Simulation summary

Task: estimate the transition-state theory on optB88-vdW//r2SCAN+rVV10 result for the reaction BCl3 → BCl2* + Cl* on Si(100)-p(2×2) (bare surface, buckled dimers) (1.18 nm² periodic slab, gas held at 10 Pa) (remark: r2SCAN+rVV10 missed its lab check on sticking probabilities; no saddle was found; the product can fall back, so it assumes a further step that takes 1 s).
Answer: log10 of the net rate per site in s⁻¹, ignoring competing reactions (150 °C) 4.4, log10 of the net rate per site in s⁻¹, ignoring competing reactions (250 °C) 4.3, log10 of the net rate per site in s⁻¹, ignoring competing reactions (350 °C) 4.3 and log10 of the net rate per site in s⁻¹, ignoring competing reactions (450 °C) 3.4

Task: estimate the transition-state theory on rev-vdW-DF2//r2SCAN+rVV10 result for the reaction MoO2Cl2 → MoO2Cl* + Cl* on model native oxide of Mo: a-MoO3, 4.1 OH nm⁻² (1.46 nm² periodic slab, gas held at 10 Pa) (remark: this method missed its lab check on sticking probabilities; a lower path may exist; from a constrained structure, not a true saddle; one patch of a glass that a learned potential made; the product can fall back, so it assumes a further step that takes 1 s; the product isn't quite the equation's; with estimated vibrations).
Answer: log10 of the net rate per site in s⁻¹, ignoring competing reactions (150 °C) -9.1, log10 of the net rate per site in s⁻¹, ignoring competing reactions (250 °C) -10.0, log10 of the net rate per site in s⁻¹, ignoring competing reactions (350 °C) -10.5 and log10 of the net rate per site in s⁻¹, ignoring competing reactions (450 °C) -10.9

Task: estimate the transition-state theory on ωB97M-V//r2SCAN+rVV10 result for the reaction O-H* + MoO2Cl2 → O-MoO2Cl* + HCl at a full inhibitor layer of 1,3-diisopropylimidazol-2-ylidene (bound by IiPr + H* → C9H17N2*; 0.7 per nm²) on a-SiO2 (4.1 OH/nm²) (1.45 nm² periodic slab, gas held at 10 Pa) (remark: not checked against measurements; from a constrained structure, not a true saddle; one patch of a glass that a learned potential made; the slab has a lower form; with estimated vibrations).
Answer: log10 of the net rate per site in s⁻¹, ignoring competing reactions (250 °C) 2.9, log10 of the net rate per site in s⁻¹, ignoring competing reactions (400 °C) 3.8 and log10 of the net rate per site in s⁻¹, ignoring competing reactions (550 °C) 3.2

Q: What does transition-state theory on rev-vdW-DF2//r2SCAN+rVV10 give for the reaction N-[C4H8O]* + Hf(MeCp)2Me(OMe) → N-Hf(MeCp)2(OMe)* + [C4H8O]Me* (Hf(MeCp)2Me(OMe) = methoxo(methyl)bis(methylcyclopentadienyl)hafnium) at a full inhibitor layer of butanal (bound by butanal → C4H8O*; 0.9 per nm²) on a-Si3N4 slab terminated by NH2 (4.3 nm⁻²) and NH (4.3 nm⁻²) (1.16 nm² periodic slab, gas held at 10 Pa) (remark: not checked against measurements; a structure isn't fully relaxed; from a constrained structure, not a true saddle; its edge-sharing tetrahedra may be unusually reactive; one patch of a glass that a learned potential made; the final products' energy is unknown; the slab has a lower form; with estimated vibrations)?
A: The log10 of the net rate per site in s⁻¹, ignoring competing reactions (150 °C) is -45.0, the log10 of the net rate per site in s⁻¹, ignoring competing reactions (250 °C) is -37.3 and the log10 of the net rate per site in s⁻¹, ignoring competing reactions (350 °C) is -32.0.

Task: estimate the transition-state theory on rev-vdW-DF2//r2SCAN+rVV10 result for the reaction [C2H5O]* + Ru(EtCp)2 → EtCp* + [C2H5O]Ru(EtCp) (Ru(EtCp)2 = bis(ethylcyclopentadienyl)ruthenium) at a full inhibitor layer of ethanol (bound by EtOH → C2H5O* + ½ H2; 6.7 per nm²), less one molecule per cell, on clean TiN(100) (1.78 nm² periodic slab, gas held at 10 Pa) (remark: not checked against measurements; a lower path may exist; from a constrained structure, not a true saddle; its electronic state is in doubt; the final products' energy is unknown; with estimated vibrations).
Answer: log10 of the net rate per site in s⁻¹, ignoring competing reactions (150 °C) -67.4, log10 of the net rate per site in s⁻¹, ignoring competing reactions (250 °C) -54.7 and log10 of the net rate per site in s⁻¹, ignoring competing reactions (350 °C) -46.0

Q: What does transition-state theory on optB88-vdW//r2SCAN+rVV10 give for the reaction [C2H5O]* + MoO2Cl2 → Cl* + [C2H5O]MoO2Cl at a full inhibitor layer of ethanol (bound by EtOH → C2H5O* + ½ H2; 5.4 per nm²) on bare Co(0001) (1.47 nm² cell, gas at 10 Pa) (remark: not checked against measurements; from a constrained structure, not a true saddle; the adsorbed precursor is ionized, so this holds only at about one per cell; the separated products may be too high; the top may be a constrained point on the way into the layer; with estimated vibrations)?
A: The log10 of the net rate per site in s⁻¹, ignoring competing reactions (250 °C) is 1.8, the log10 of the net rate per site in s⁻¹, ignoring competing reactions (400 °C) is 1.4 and the log10 of the net rate per site in s⁻¹, ignoring competing reactions (550 °C) is 1.3.

Q: What does transition-state theory on rev-vdW-DF2//r2SCAN+rVV10 give for the reaction O-H* + HfCp(NMe2)3 → O-Hf(NMe2)3* + CpH (HfCp(NMe2)3 = (cyclopentadienyl)tris(dimethylamido)hafnium) on amorphous Si2N2O with surface coverages of 1.7 nm⁻² for NH2, 3.4 nm⁻² for OH and 3.4 nm⁻² for NH (1.18 nm² periodic slab, gas held at 10 Pa) (remark: this method missed its lab check on sticking probabilities; its edge-sharing tetrahedra may be unusually reactive; one patch of a glass that a learned potential made; the slab has a lower form; with estimated vibrations)?
A: The log10 of the net rate per site in s⁻¹, ignoring competing reactions (150 °C) is -4.4, the log10 of the net rate per site in s⁻¹, ignoring competing reactions (250 °C) is -4.2, the log10 of the net rate per site in s⁻¹, ignoring competing reactions (350 °C) is -4.0 and the log10 of the net rate per site in s⁻¹, ignoring competing reactions (450 °C) is -3.8.

Q: What does transition-state theory on rev-vdW-DF2//r2SCAN+rVV10 give for the reaction O-H* + WCl5 → O-WCl4* + HCl at a full inhibitor layer of acetic acid (bound by AcOH + OH* → C2H3O2* + H2O; 5.4 per nm²) on a-Al2O3 (7.2 OH/nm²) (1.11 nm² periodic slab, gas held at 10 Pa) (remark: not checked against measurements; a surface atom is drawn up, over an unknown barrier; an unconfirmed saddle; one patch of a glass that a learned potential made; other bonds change too; the reference layer relaxed to a lower form; the slab has a lower form; with estimated vibrations)?
A: The log10 of the net rate per site in s⁻¹, ignoring competing reactions (250 °C) is -17.8, the log10 of the net rate per site in s⁻¹, ignoring competing reactions (400 °C) is -14.0 and the log10 of the net rate per site in s⁻¹, ignoring competing reactions (550 °C) is -11.5.

Task: estimate the transition-state theory on rev-vdW-DF2//r2SCAN+rVV10 result for the reaction O-H* + Ru(tmm)(CO)3 → O-Ru(CO)3(tmm·H)* (Ru(tmm)(CO)3 = tricarbonyl(trimethylenemethane)ruthenium) at a full inhibitor layer of pyridine (bound by pyridine + H* → C5H6N*; 1.4 per nm²) on amorphous TiO2 with 4.1 OH per nm² (1.46 nm² cell, gas at 10 Pa) (remark: not checked against measurements; a higher saddle may lie on the way; an unconfirmed saddle; one patch of a glass that a learned potential made; the product can fall back, so it assumes a further step that takes 1 s; the reference layer relaxed to a lower form; with estimated vibrations).
Answer: log10 of the net rate per site in s⁻¹, ignoring competing reactions (150 °C) -11.6, log10 of the net rate per site in s⁻¹, ignoring competing reactions (250 °C) -12.1 and log10 of the net rate per site in s⁻¹, ignoring competing reactions (350 °C) -12.4

Task: estimate the transition-state theory on rev-vdW-DF2//r2SCAN+rVV10 result for the reaction O-[C3H9Si]* + Hf(NMe2)4 → O-Hf(NMe2)3* + [C3H9Si]NMe2 (Hf(NMe2)4 = tetrakis(dimethylamido)hafnium) at a full inhibitor layer of (dimethylamino)trimethylsilane (bound by SiMe3(NMe2) + H* → SiC3H9* + C2H7N; 2.7 per nm²) on amorphous WO3 with 4.1 OH per nm² (a model of tungsten's native oxide) (1.46 nm² cell, gas at 10 Pa) (remark: not checked against measurements; a lower path may exist; a surface atom is drawn up, over an unknown barrier; an unconfirmed saddle; one patch of a glass that a learned potential made; with estimated vibrations).
Answer: log10 of the net rate per site in s⁻¹, ignoring competing reactions (150 °C) -29.2, log10 of the net rate per site in s⁻¹, ignoring competing reactions (250 °C) -24.7 and log10 of the net rate per site in s⁻¹, ignoring competing reactions (350 °C) -21.6

Q: What does transition-state theory on r2SCAN+rVV10 give for the reaction [C3H8N]* + Hf(NMe2)4 → NMe2* + [C3H8N]Hf(NMe2)3* (Hf(NMe2)4 = tetrakis(dimethylamido)hafnium) at a full inhibitor layer of trimethylamine (bound by NMe3 → C3H8N* + ½ H2; 3.4 per nm²) on clean (110) surface of tungsten (1.48 nm² periodic slab, gas held at 10 Pa) (remark: not checked against measurements; a structure isn't fully relaxed; from a constrained structure, not a true saddle; the final products' energy is unknown; with estimated vibrations)?
A: The log10 of the net rate per site in s⁻¹, ignoring competing reactions (150 °C) is -28.1, the log10 of the net rate per site in s⁻¹, ignoring competing reactions (250 °C) is -24.0 and the log10 of the net rate per site in s⁻¹, ignoring competing reactions (350 °C) is -21.2.

Q: What does transition-state theory on r2SCAN+rVV10 give for the reaction [C4H9S]* + MoCl5 → Cl* + [C4H9S]MoCl4 at a full inhibitor layer of butanethiol (bound by BuSH → C4H9S* + ½ H2; 6.1 per nm²) on clean (111) surface of copper (1.48 nm² periodic slab, gas held at 10 Pa) (remark: not checked against measurements; a higher saddle may lie on the way; an inhibitor lifts off the surface, over an unknown barrier; from a constrained structure, not a true saddle; includes a rearrangement of the surface; the adsorbed precursor is ionized, so this holds only at about one per cell; the separated products may be too high; the top may be a constrained point on the way into the layer; with estimated vibrations)?
A: The log10 of the net rate per site in s⁻¹, ignoring competing reactions (250 °C) is -10.1, the log10 of the net rate per site in s⁻¹, ignoring competing reactions (400 °C) is -8.0 and the log10 of the net rate per site in s⁻¹, ignoring competing reactions (550 °C) is -6.6.

Q: What does transition-state theory on optB88-vdW//r2SCAN+rVV10 give for the reaction AlMe3 → AlMe2* + Me* (AlMe3 = trimethylaluminium) on Cu2O(100) with 5.6 bridging OH per nm² (a model of copper's native oxide) (1.43 nm² cell, gas at 10 Pa) (remark: r2SCAN+rVV10 missed its lab check on sticking probabilities; the product can fall back, so it assumes a further step that takes 1 s; the saddle covers only part of the step; with estimated vibrations)?
A: The log10 of the net rate per site in s⁻¹, ignoring competing reactions (150 °C) is -6.6, the log10 of the net rate per site in s⁻¹, ignoring competing reactions (250 °C) is -7.1, the log10 of the net rate per site in s⁻¹, ignoring competing reactions (350 °C) is -8.2 and the log10 of the net rate per site in s⁻¹, ignoring competing reactions (450 °C) is -9.0.

Task: estimate the transition-state theory on optB88-vdW//r2SCAN+rVV10 result for the reaction Hf(NMe2)4 → Hf(NMe2)3* + NMe2* (Hf(NMe2)4 = tetrakis(dimethylamido)hafnium) at a full inhibitor layer of acetylacetone (enol) (bound by Hacac → C5H7O2* + ½ H2; 2.5 per nm²), less one molecule per cell, on bare Ru(0001) (1.57 nm² cell, gas at 10 Pa) (remark: not checked against measurements; from a constrained structure, not a true saddle; other bonds change too; the inhibitors move aside, over an unknown barrier; the product can fall back, so it assumes a further step that takes 1 s; with estimated vibrations).
Answer: log10 of the net rate per site in s⁻¹, ignoring competing reactions (150 °C) -19.0, log10 of the net rate per site in s⁻¹, ignoring competing reactions (250 °C) -19.2 and log10 of the net rate per site in s⁻¹, ignoring competing reactions (350 °C) -19.3

Q: What does transition-state theory on rev-vdW-DF2//r2SCAN+rVV10 give for the reaction Hf(NMe2)4 → HfC8H24N4(H2)* (in which the surface's O-H bond parts, with what it took from the surface in brackets; Hf(NMe2)4 = tetrakis(dimethylamido)hafnium) at a full inhibitor layer of trimethoxy(propyl)silane (bound by Si(nPr)(OMe)3 + H* → SiC5H13O2* + CH4O; 1.6 per nm²) on a-Ta2O5 (4.7 OH/nm²) (1.27 nm² periodic slab, gas held at 10 Pa) (remark: not checked against measurements; from a constrained structure, not a true saddle; one patch of a glass that a learned potential made; the product can fall back, so it assumes a further step that takes 1 s; the slab has a lower form; the top may be a constrained point on the way into the layer; with estimated vibrations)?
A: The log10 of the net rate per site in s⁻¹, ignoring competing reactions (150 °C) is -14.7, the log10 of the net rate per site in s⁻¹, ignoring competing reactions (250 °C) is -15.7 and the log10 of the net rate per site in s⁻¹, ignoring competing reactions (350 °C) is -16.4.

Q: What does transition-state theory on r2SCAN+rVV10 give for the reaction [C6H6N]* + HfCl4 → Cl* + [C6H6N]HfCl3 at a full inhibitor layer of aniline (bound by aniline → C6H6N* + H*; 4.5 per nm²) on pristine C54-TiSi2(001) (1.57 nm² periodic slab, gas held at 10 Pa) (remark: not checked against measurements; from a constrained structure, not a true saddle; the slab has a lower form; with estimated vibrations)?
A: The log10 of the net rate per site in s⁻¹, ignoring competing reactions (150 °C) is -15.0, the log10 of the net rate per site in s⁻¹, ignoring competing reactions (250 °C) is -12.3 and the log10 of the net rate per site in s⁻¹, ignoring competing reactions (350 °C) is -10.4.

Q: What does transition-state theory on r2SCAN+rVV10 give for the reaction O-H* + MoO2Cl2 → O-MoO2Cl* + HCl on hydroxylated monoclinic HfO2(-111), with 2.3 terminal OH and 2.3 bridging OH per nm² (1.31 nm² cell, gas at 10 Pa) (remark: this method missed its lab check on sticking probabilities; a lower path may exist; with estimated vibrations)?
A: The log10 of the net rate per site in s⁻¹, ignoring competing reactions (150 °C) is 4.3, the log10 of the net rate per site in s⁻¹, ignoring competing reactions (250 °C) is 4.2, the log10 of the net rate per site in s⁻¹, ignoring competing reactions (350 °C) is 4.2 and the log10 of the net rate per site in s⁻¹, ignoring competing reactions (450 °C) is 4.1.

Q: What does transition-state theory on r2SCAN+rVV10 give for the reaction O-H* + Ru(EtCp)2 → O-Ru(EtCp)* + EtCpH (Ru(EtCp)2 = bis(ethylcyclopentadienyl)ruthenium) at a full inhibitor layer of acetylacetone (enol) (bound by Hacac + OH* → C5H7O2* + H2O; 3.0 per nm²) on hydroxylated monoclinic ZrO2(-111), with 4.5 bridging OH per nm² (1.33 nm² cell, gas at 10 Pa) (remark: not checked against measurements; from a constrained structure, not a true saddle; the final products' energy is unknown; with estimated vibrations)?
A: The log10 of the net rate per site in s⁻¹, ignoring competing reactions (150 °C) is -58.5, the log10 of the net rate per site in s⁻¹, ignoring competing reactions (250 °C) is -47.7 and the log10 of the net rate per site in s⁻¹, ignoring competing reactions (350 °C) is -40.3.

Task: estimate the transition-state theory on optB88-vdW//r2SCAN+rVV10 result for the reaction [C6H17N2Si]* + Ru(tmm)(CO)3 → [C6H17N2Si]Ru(tmm)(CO)2* + CO (Ru(tmm)(CO)3 = tricarbonyl(trimethylenemethane)ruthenium) at a full inhibitor layer of bis(dimethylamino)dimethylsilane (bound by SiMe2(NMe2)2 → SiC6H17N2* + ½ H2; 2.0 per nm²) on clean (110) surface of molybdenum (1.54 nm² periodic slab, gas held at 10 Pa) (remark: not checked against measurements; an upper limit; from a constrained structure, not a true saddle; the final products' energy is unknown; the true top may be higher; with estimated vibrations).
Answer: log10 of the net rate per site in s⁻¹, ignoring competing reactions (150 °C) -16.6, log10 of the net rate per site in s⁻¹, ignoring competing reactions (250 °C) -14.0 and log10 of the net rate per site in s⁻¹, ignoring competing reactions (350 °C) -12.2

Task: estimate the transition-state theory on rev-vdW-DF2//r2SCAN+rVV10 result for the reaction O-H* + Ru(EtCp)2 → O-Ru(EtCp)* + EtCpH (Ru(EtCp)2 = bis(ethylcyclopentadienyl)ruthenium) at a full inhibitor layer of (dimethylamino)trimethylsilane (bound by SiMe3(NMe2) + H* → SiC3H9* + C2H7N; 2.5 per nm²), less one molecule per cell, on non-crystalline RuO2 skin on Ru(0001) carrying 3.8 OH groups per nm² (native oxide of ruthenium, modelled) (1.57 nm² periodic slab, gas held at 10 Pa) (remark: not checked against measurements; an unconfirmed saddle; its electronic state is in doubt; one patch of a glass that a learned potential made; the separated products may be too high; with estimated vibrations).
Answer: log10 of the net rate per site in s⁻¹, ignoring competing reactions (150 °C) -22.5, log10 of the net rate per site in s⁻¹, ignoring competing reactions (250 °C) -18.6 and log10 of the net rate per site in s⁻¹, ignoring competing reactions (350 °C) -15.9